Simulation summary

At the PBEsol on r2SCAN+rVV10 geometries level, (001)-oriented polar orthorhombic Hf0.5Zr0.5O2 (space group Pca2_1) between short-circuited titanium-terminated TiN(111) electrodes (8 cation planes thick, ordered alloy, rock-salt TiN strained to fit the film, abrupt single-domain model, polarization counted from cubic fluorite, with 1/2 H added for each outermost cation at its top interface, polarized toward the top interface) (remark: not checked against measurements; the reference film became distorted at an interface) shows a top-interface CBO shift from the stoichiometric-interface value of 0.96 eV.